Simulation summary

Compound & Space group & Functional & Isotropic Eliashberg Tc (r2SCAN, SOC-corrected where applicable) [K] \\
\hline
Zr4C3O & Cmmm & isotropic Eliashberg theory in r²SCAN & 0.6 \\
MoTiB2 & Amm2 & isotropic Eliashberg theory in r²SCAN & 0.0 \\